Simulation summary

We ran SevenNet-l3i5 (machine-learned potential) on HfMoC (space group P3m1) and found that its enthalpy of formation is -0.45 eV/atom.